At the MACE-MPA-0 (machine-learned potential) level, AlGa4Fe (#140) (+3% strain along [110], no Poisson relaxation) shows a strain energy E_s of 4.997 meV/atom and a σ (uniaxial, tension positive) of 3.333 GPa.
According to SevenNet-0 (machine-learned potential), HfTi2Cr2N5 (R3m) (-3.6% biaxial strain in the (10-10) plane, other dimensions held) has a strain energy E_s of 34.03 meV/atom and an average of the two in-plane principal stresses (tension taken as positive) of -17.47 GPa.
At the PBEsol level, hcp Al (-0.8% uniaxial strain parallel to [0001]) (remark: doubtful: the k-mesh, or the interpolation on it, may be too coarse) shows a strain energy E_s of 0.702 meV/atom and a σ (uniaxial, tension positive) of -1.494 GPa.
At the r2SCAN+D3(BJ) level, In2PtGeO6 (#146) (+3.6% strain along [0001], no Poisson relaxation) shows a strain energy E_s of 9.640 meV/atom and a σ (uniaxial, tension positive) of 7.218 GPa.
According to PET-MAD-S 1.6 (machine-learned potential), anti-K2NiF4-type K4OBr2 (+2% uniaxial strain parallel to [110]) has a strain energy E_s of 0.738 meV/atom and a σ (uniaxial, tension positive) of 0.394 GPa.
According to r2SCAN, alpha-UH2O4 (ε_biax = +3% in the (100) plane, all other strains zero) has a strain energy E_s of 6.067 meV/atom and an average of the two in-plane principal stresses (tension taken as positive) of 2.656 GPa.
At the MACE-MPA-0 (machine-learned potential) level, Co4IrTa (#216) (ε_biax = +1.5% in the (001) plane, all other strains zero) shows a strain energy E_s of 9.069 meV/atom and an average of the two in-plane principal stresses (tension taken as positive) of 7.445 GPa.
At the Tersoff (force field) level, bromellite (BeO) (-2.4% uniaxial strain parallel to [1-100]) shows a strain energy E_s of 5.931 meV/atom and a σ (uniaxial, tension positive) of -10.65 GPa.
According to PET-OMat-S (machine-learned potential), CoFeSi (#156) (ε_biax = +2% in the (11-20) plane, all other strains zero) has a strain energy E_s of 11.93 meV/atom and an average of the two in-plane principal stresses (tension taken as positive) of 8.373 GPa.
At the BEEF-vdW level, SnZnCu2S4 (#82) ((110) biaxial strain, ε = +0.8%) shows a strain energy E_s of 0.892 meV/atom and an average of the two in-plane principal stresses (tension taken as positive) of 0.930 GPa.
According to MACE-MPA-0 (machine-learned potential), BaCaMnO4 (I4mm) (+0.5% uniaxial strain along [001]) has a strain energy E_s of 0.085 meV/atom and a σ (uniaxial, tension positive) of 0.370 GPa.
At the SevenNet-l3i5 (machine-learned potential) level, CoRh3 (#221) (+1.5% strain along [110], no Poisson relaxation) shows a strain energy E_s of 3.699 meV/atom and a σ (uniaxial, tension positive) of 5.738 GPa.
At the PET-OMat-S (machine-learned potential) level, InScY6N8 (#10) (+1.6% strain along [100], no Poisson relaxation) shows a strain energy E_s of 3.278 meV/atom and a σ (uniaxial, tension positive) of 4.585 GPa.
At the MACE-MPA-0 (machine-learned potential) level, ScYSe (#129) ((001) biaxial strain, ε = -1.6%) shows a strain energy E_s of 5.696 meV/atom and an average of the two in-plane principal stresses (tension taken as positive) of -2.634 GPa.
According to PBEsol, LiCN (Pnma) (+3.6% shear strain between [001] and [010]) has a strain energy E_s of 0.182 meV/atom and a shearing stress (τ) of 0.095 GPa.
At the MACE-MPA-0 (machine-learned potential) level, Ga2Se2Te (#109) ((001) biaxial strain, ε = -0.75%) shows a strain energy E_s of 0.594 meV/atom and an average of the two in-plane principal stresses (tension taken as positive) of -0.429 GPa.
At the PBEsol level, InGeP (#156) ((0001) biaxial strain, ε = -0.75%) shows a strain energy E_s of 1.314 meV/atom and an average of the two in-plane principal stresses (tension taken as positive) of -1.062 GPa.
At the MACE-MPA-0 (machine-learned potential) level, MnNi3Y2Ge4 (#115) (ε_biax = -2.4% in the (001) plane, all other strains zero) shows a strain energy E_s of 13.41 meV/atom and an average of the two in-plane principal stresses (tension taken as positive) of -5.758 GPa.
At the r2SCAN+rVV10 level, GeSbTe3 (#11) (strained +0.75% in shear between [010] and [100]) shows a strain energy E_s of 0.124 meV/atom and a shearing stress (τ) of 0.129 GPa.
At the rev-vdW-DF2 level, Ti2Hf3Se9Te (#156) (-4.5% uniaxial strain parallel to [11-20]) shows a strain energy E_s of 16.60 meV/atom and a σ (uniaxial, tension positive) of -4.923 GPa.
According to PBEsol, Lu2C2N4O (#15) ((001) biaxial strain, ε = -1%) has a strain energy E_s of 2.037 meV/atom and an average of the two in-plane principal stresses (tension taken as positive) of -2.464 GPa.
At the MACE-MPA-0 (machine-learned potential) level, InMn5 (#65) (+2% strain along [010], no Poisson relaxation) shows a strain energy E_s of 2.706 meV/atom and a σ (uniaxial, tension positive) of 3.205 GPa.
According to PET-OMAD-S (machine-learned potential), Cd3BeS4 (#121) (+2% strain along [110], no Poisson relaxation) has a strain energy E_s of 2.826 meV/atom and a σ (uniaxial, tension positive) of 2.079 GPa.
According to rev-vdW-DF2, Cr2S3Se (#156) (ε_biax = +1% in the (0001) plane, all other strains zero) has a strain energy E_s of 2.379 meV/atom and an average of the two in-plane principal stresses (tension taken as positive) of 2.387 GPa.